Simulation summary

With HSE06, we obtain for C6H11I3N2O [P21/c] (at 2 GPa) a theoretical min. direct gap of 3.002 eV.
Calculations on BaRuO₃ [P2₁/m] with r2SCAN yield a theoretical min. direct gap of 0.783 eV.
With mBJ, we obtain for CsRbPtH4 [I-4m2] a theoretical min. direct gap of 3.711 eV.
Calculations on C₁₆H₁₁IO [P1] with PBE0-1/3 yield a theoretical min. direct gap of 4.181 eV.